intermetallic Ca3Pt4Ga2 in C2/m, #12 was studied in r²SCAN, where its 46 component of the elastic stiffness tensor in Voigt notation equals 8.2 GPa.